First-principles data

H adatom on the Ru(0001) surface with an initial NH areal density of 9.8 nm⁻², A = 1.02 nm² / rev-vdW-DF2 (remark: this method missed its lab check on clean surfaces) / E_f [reference species: H₂(g)]: -0.18 eV / E_ads − E_ads(clean surface), positive if weaker: 0.44 eV
fluorine substituting for oxygen in amorphous InGaZnO₄ with a low density of 5.53 g/cm³, host O site with Ga/Zn/In/Zn neighbours originally at 1.83/1.98/2.16/2.49 Å, E_F at CB minimum, w.r.t. ½F₂ and ½O₂ / DFT (r2SCAN) (remark: a learned potential made the glass; not checked against measurements; one site in one model; in a larger cell the conduction band may take its electrons) / charged-state formation energy (q = -1): 0.65 eV
C adatom on Mo(110) already carrying 10.7 O atoms/nm², A = 1.12 nm² / r2SCAN+rVV10//rev-vdW-DF2 (remark: the same calculation in rev-vdW-DF2 missed its lab check on clean surfaces; the layer has a lower arrangement that the search missed) / reaction energy of formation from gaseous CH₄ and gaseous H₂: 1.10 eV / E_ads − E_ads(clean surface), positive if weaker: 0.16 eV
SiN_ads on rhodium (211) / r2SCAN+rVV10//rev-vdW-DF2 (remark: the same calculation in rev-vdW-DF2 missed its lab check; the slab's lower magnetic state isn't used) / formation energy relative to NH₃(g), SiH₄(g) and H₂(g): -1.75 eV